Computed values

| compound | space group | functional | result |
|---|---|---|---|
| orthorhombic LaMg2Bi2 | Cmcm, #63 | r²SCAN+rVV10 | mean atoms-in-molecules (AIM) charge on La 1.43 e; mean atoms-in-molecules (AIM) charge on Mg 0.67 e; mean atoms-in-molecules (AIM) charge on Bi -1.30 e |
| hexagonal LaCu3Au2 | P6/mmm, #191 | r2SCAN meta-GGA | ρ × λ (worst axis) 14.3 ×10⁻¹⁶ Ω m² |
| orthorhombic CrCo2Ir | Amm2, #38 | r2SCAN meta-GGA | magnetization 0.22 T; spin polarization at E_F -39 % |
| tetragonal Ti3PdAl4 | P4/mmm, #123 | r2SCAN meta-GGA | R(450 nm) 47 %; R(550 nm) 50 %; R(633 nm) 54 %; R(650 nm) 55 % |